Calculated properties

VTaBi$_2$O$_8$ (space group P2/c, No. 13), 2/2 SL / DFT-r2SCAN / energy of formation -2.21 eV per atom